Simulation summary

We ran r2SCAN on hexagonal-diamond Ge (biaxially strained by +2.4% in the (10-10) plane) and found that its E(ε) − E(0) is 13.61 meV atom⁻¹ and its mean biaxial stress (tension positive) is 3.724 GPa.
We ran PET-OMAD-S (machine-learned potential) on MoW2O9 (Cmmm, orthorhombic) (-2.4% [010] uniaxial strain) and found that its E(ε) − E(0) is 9.458 meV atom⁻¹ and its σ (uniaxial, tension positive) is -8.424 GPa.